With DFT-r2SCAN, we obtain for Sn-119 Moessbauer spectrometry of YPd4CuSn2 (space group R-3m, #166) a Sn Mössbauer shift δ (w.r.t. CaSnO3 or SnO2) of 1.58 mm/s, a Mössbauer quadrupole splitting of tin of -0.68 mm/s, a tin electric field gradient (Vzz) of 8.16 ×10²¹ V/m² and an EFG asymmetry (Sn) of 0.00.

Calculations on Sn-119 Moessbauer spectrometry of CaNi4Sn2 (space group I4/mcm, #140) with DFT-r2SCAN yield a Sn Mössbauer shift δ (w.r.t. CaSnO3 or SnO2) of 1.46 mm/s, a Mössbauer quadrupole splitting of tin of -1.05 mm/s, a tin electric field gradient (Vzz) of 12.0 ×10²¹ V/m² and an EFG asymmetry (Sn) of 0.56.

With DFT-r2SCAN, we obtain for Sn-119 Moessbauer spectrometry of Mn3Ni12Sn (space group P4/mmm, #123) a Sn Mössbauer shift δ (w.r.t. CaSnO3 or SnO2) of 1.37 mm/s, a Mössbauer quadrupole splitting of tin of -0.14 mm/s, a tin electric field gradient (Vzz) of 1.74 ×10²¹ V/m² and an EFG asymmetry (Sn) of 0.00.

Calculations on Sn-119 Moessbauer spectrometry of SnVSe2 (space group P63/mmc, #194) with DFT-r2SCAN yield a Sn Mössbauer shift δ (w.r.t. CaSnO3 or SnO2) of 3.10 mm/s, a Mössbauer quadrupole splitting of tin of -1.07 mm/s, a tin electric field gradient (Vzz) of 12.9 ×10²¹ V/m² and an EFG asymmetry (Sn) of 0.08.

Calculations on Sn-119 Moessbauer spectrometry of Mg2HfSn (space group P4/mmm, #123) with DFT-r2SCAN yield a Sn Mössbauer shift δ (w.r.t. CaSnO3 or SnO2) of 1.66 mm/s, a Mössbauer quadrupole splitting of tin of -1.16 mm/s, a tin electric field gradient (Vzz) of 14.0 ×10²¹ V/m² and an EFG asymmetry (Sn) of 0.00.

With DFT-r2SCAN, we obtain for Sn-119 Moessbauer spectrometry of Au6Ga2Sn (space group C2/m, #12) a Sn Mössbauer shift δ (w.r.t. CaSnO3 or SnO2) of 2.11 mm/s, a Mössbauer quadrupole splitting of tin of -1.48 mm/s, a tin electric field gradient (Vzz) of 17.7 ×10²¹ V/m² and an EFG asymmetry (Sn) of 0.21.

With r2SCAN+rVV10, we obtain for the 119Sn Mössbauer spectrum of BaMgSnTe3 (space group P21/m) a Sn Mössbauer shift δ (w.r.t. CaSnO3 or SnO2) of 3.69 mm/s, a Mössbauer quadrupole splitting of tin of 0.67 mm/s, a tin electric field gradient (Vzz) of -8.01 ×10²¹ V/m² and an EFG asymmetry (Sn) of 0.20.

With DFT-r2SCAN, we obtain for Sn-119 Moessbauer spectrometry of InGa3Sn2 (space group Cmcm, #63) a Sn Mössbauer shift δ (w.r.t. CaSnO3 or SnO2) of 2.57 mm/s, a Mössbauer quadrupole splitting of tin of -0.27 mm/s, a tin electric field gradient (Vzz) of 3.25 ×10²¹ V/m² and an EFG asymmetry (Sn) of 0.32.

With r2SCAN+rVV10, we obtain for Sn-119 Moessbauer spectrometry of C18H18GeSn (space group P-1, #2) a Sn Mössbauer shift δ (w.r.t. CaSnO3 or SnO2) of 1.34 mm/s, a Mössbauer quadrupole splitting of tin of -0.37 mm/s, a tin electric field gradient (Vzz) of 4.48 ×10²¹ V/m² and an EFG asymmetry (Sn) of 0.08.

Calculations on Sn-119 Moessbauer spectrometry of Mn6FeSnN2 (space group P4/mmm, #123) with DFT-r2SCAN yield a Sn Mössbauer shift δ (w.r.t. CaSnO3 or SnO2) of 1.81 mm/s, a Mössbauer quadrupole splitting of tin of -0.50 mm/s, a tin electric field gradient (Vzz) of 6.05 ×10²¹ V/m² and an EFG asymmetry (Sn) of 0.00.

Calculations on Sn-119 Moessbauer spectrometry of CsSnICl2 (space group P21/m, #11) with r2SCAN+rVV10 yield a Sn Mössbauer shift δ (w.r.t. CaSnO3 or SnO2) of 3.34 mm/s, a Mössbauer quadrupole splitting of tin of 1.23 mm/s, a tin electric field gradient (Vzz) of -14.8 ×10²¹ V/m² and an EFG asymmetry (Sn) of 0.10.

With DFT-r2SCAN, we obtain for the 119Sn Mössbauer spectrum of MgAg4Sn (space group C2/m) a Sn Mössbauer shift δ (w.r.t. CaSnO3 or SnO2) of 2.10 mm/s, a Mössbauer quadrupole splitting of tin of -0.35 mm/s, a tin electric field gradient (Vzz) of 3.67 ×10²¹ V/m² and an EFG asymmetry (Sn) of 0.94.

Calculations on Sn-119 Moessbauer spectrometry of AuSn4 (space group I41/a, #88) with DFT-r2SCAN yield a Sn Mössbauer shift δ (w.r.t. CaSnO3 or SnO2) of 2.76 mm/s, a Mössbauer quadrupole splitting of tin of -0.37 mm/s, a tin electric field gradient (Vzz) of 4.43 ×10²¹ V/m² and an EFG asymmetry (Sn) of 0.20.

Calculations on Sn-119 Moessbauer spectrometry of Zr2NiSn (space group P21/m, #11) with DFT-r2SCAN yield a Sn Mössbauer shift δ (w.r.t. CaSnO3 or SnO2) of 1.72 mm/s, a Mössbauer quadrupole splitting of tin of -0.68 mm/s, a tin electric field gradient (Vzz) of 7.89 ×10²¹ V/m² and an EFG asymmetry (Sn) of 0.50.

With DFT-r2SCAN, we obtain for Sn-119 Moessbauer spectrometry of V4SnSiC2 (space group P-6m2, #187) a Sn Mössbauer shift δ (w.r.t. CaSnO3 or SnO2) of 1.93 mm/s, a Mössbauer quadrupole splitting of tin of 2.16 mm/s, a tin electric field gradient (Vzz) of -26.0 ×10²¹ V/m² and an EFG asymmetry (Sn) of 0.00.

With DFT-r2SCAN, we obtain for Sn-119 Moessbauer spectrometry of MgAl2SnO6 (space group R3, #146) a Sn Mössbauer shift δ (w.r.t. CaSnO3 or SnO2) of 0.20 mm/s, a Mössbauer quadrupole splitting of tin of -0.47 mm/s, a tin electric field gradient (Vzz) of 5.67 ×10²¹ V/m² and an EFG asymmetry (Sn) of 0.00.

Calculations on the 119Sn Mössbauer spectrum of Sc3SnSe2 (space group Immm) with DFT-r2SCAN yield a Sn Mössbauer shift δ (w.r.t. CaSnO3 or SnO2) of 1.91 mm/s, a Mössbauer quadrupole splitting of tin of -0.23 mm/s, a tin electric field gradient (Vzz) of 2.56 ×10²¹ V/m² and an EFG asymmetry (Sn) of 0.70.

Calculations on Sn-119 Moessbauer spectrometry of BaAg5Sn2 (space group Immm, #71) with DFT-r2SCAN yield a Sn Mössbauer shift δ (w.r.t. CaSnO3 or SnO2) of 1.99 mm/s, a Mössbauer quadrupole splitting of tin of 0.77 mm/s, a tin electric field gradient (Vzz) of -9.32 ×10²¹ V/m² and an EFG asymmetry (Sn) of 0.03.

With DFT-r2SCAN, we obtain for Sn-119 Moessbauer spectrometry of Ni8Pt2Sn (space group C2/m, #12) a Sn Mössbauer shift δ (w.r.t. CaSnO3 or SnO2) of 1.32 mm/s, a Mössbauer quadrupole splitting of tin of 0.12 mm/s, a tin electric field gradient (Vzz) of -1.34 ×10²¹ V/m² and an EFG asymmetry (Sn) of 0.90.

Calculations on Sn-119 Moessbauer spectrometry of Tl2SnCl6 (space group Fm-3m, #225) with r2SCAN+rVV10 yield a Sn Mössbauer shift δ (w.r.t. CaSnO3 or SnO2) of 0.66 mm/s and a Mössbauer quadrupole splitting of tin of 0.00 mm/s.

With DFT-r2SCAN, we obtain for Sn-119 Moessbauer spectrometry of Sr2Pd4Ga3Sn (space group P-4m2, #115) a Sn Mössbauer shift δ (w.r.t. CaSnO3 or SnO2) of 1.85 mm/s, a Mössbauer quadrupole splitting of tin of 0.91 mm/s, a tin electric field gradient (Vzz) of -11.0 ×10²¹ V/m² and an EFG asymmetry (Sn) of 0.00.

With DFT-r2SCAN, we obtain for the 119Sn Mössbauer spectrum of CaHgSn (space group P63/mmc) a Sn Mössbauer shift δ (w.r.t. CaSnO3 or SnO2) of 1.84 mm/s, a Mössbauer quadrupole splitting of tin of 1.19 mm/s, a tin electric field gradient (Vzz) of -14.3 ×10²¹ V/m² and an EFG asymmetry (Sn) of 0.00.

With DFT-r2SCAN, we obtain for the 119Sn Mössbauer spectrum of Sr2Pd4InSn (space group P-3m1) a Sn Mössbauer shift δ (w.r.t. CaSnO3 or SnO2) of 1.64 mm/s, a Mössbauer quadrupole splitting of tin of -1.50 mm/s, a tin electric field gradient (Vzz) of 18.1 ×10²¹ V/m² and an EFG asymmetry (Sn) of 0.00.

Calculations on Sn-119 Moessbauer spectrometry of La2Rh4SnGe3 (space group P-4m2, #115) with DFT-r2SCAN yield a Sn Mössbauer shift δ (w.r.t. CaSnO3 or SnO2) of 1.70 mm/s, a Mössbauer quadrupole splitting of tin of 1.18 mm/s, a tin electric field gradient (Vzz) of -14.2 ×10²¹ V/m² and an EFG asymmetry (Sn) of 0.00.

With DFT-r2SCAN, we obtain for Sn-119 Moessbauer spectrometry of SnAs3 (space group R-3m, #166) a Sn Mössbauer shift δ (w.r.t. CaSnO3 or SnO2) of 2.64 mm/s, a Mössbauer quadrupole splitting of tin of -0.10 mm/s, a tin electric field gradient (Vzz) of 1.20 ×10²¹ V/m² and an EFG asymmetry (Sn) of 0.00.

Calculations on the 119Sn Mössbauer spectrum of MgRh3Sn2 (space group Cmmm) with DFT-r2SCAN yield a Sn Mössbauer shift δ (w.r.t. CaSnO3 or SnO2) of 1.32 mm/s, a Mössbauer quadrupole splitting of tin of 0.19 mm/s, a tin electric field gradient (Vzz) of -2.33 ×10²¹ V/m² and an EFG asymmetry (Sn) of 0.05.

With DFT-r2SCAN, we obtain for the 119Sn Mössbauer spectrum of Y2Rh5Al2Sn (space group P4/mbm) a Sn Mössbauer shift δ (w.r.t. CaSnO3 or SnO2) of 1.45 mm/s, a Mössbauer quadrupole splitting of tin of -0.61 mm/s, a tin electric field gradient (Vzz) of 7.35 ×10²¹ V/m² and an EFG asymmetry (Sn) of 0.00.

Calculations on the 119Sn Mössbauer spectrum of Zn3Ga6Sn (space group Cmc21) with DFT-r2SCAN yield a Sn Mössbauer shift δ (w.r.t. CaSnO3 or SnO2) of 2.53 mm/s, a Mössbauer quadrupole splitting of tin of 0.98 mm/s, a tin electric field gradient (Vzz) of -10.8 ×10²¹ V/m² and an EFG asymmetry (Sn) of 0.75.

Calculations on the 119Sn Mössbauer spectrum of Ca4GaSn (space group C2/c) with DFT-r2SCAN yield a Sn Mössbauer shift δ (w.r.t. CaSnO3 or SnO2) of 1.88 mm/s, a Mössbauer quadrupole splitting of tin of -1.15 mm/s, a tin electric field gradient (Vzz) of 13.6 ×10²¹ V/m² and an EFG asymmetry (Sn) of 0.33.

With DFT-r2SCAN, we obtain for Sn-119 Moessbauer spectrometry of BaSn2F11 (space group Cmmm, #65) a Sn Mössbauer shift δ (w.r.t. CaSnO3 or SnO2) of -0.25 mm/s, a Mössbauer quadrupole splitting of tin of -1.65 mm/s, a tin electric field gradient (Vzz) of 19.9 ×10²¹ V/m² and an EFG asymmetry (Sn) of 0.04.

With DFT-r2SCAN, we obtain for Sn-119 Moessbauer spectrometry of La2Sn (space group Pnma, #62) a Sn Mössbauer shift δ (w.r.t. CaSnO3 or SnO2) of 1.85 mm/s, a Mössbauer quadrupole splitting of tin of 0.61 mm/s, a tin electric field gradient (Vzz) of -6.44 ×10²¹ V/m² and an EFG asymmetry (Sn) of 0.95.

With DFT-r2SCAN, we obtain for Sn-119 Moessbauer spectrometry of Ta2Ni9Sn (space group P4/mmm, #123) a Sn Mössbauer shift δ (w.r.t. CaSnO3 or SnO2) of 1.31 mm/s, a Mössbauer quadrupole splitting of tin of -0.05 mm/s, a tin electric field gradient (Vzz) of 0.59 ×10²¹ V/m² and an EFG asymmetry (Sn) of 0.00.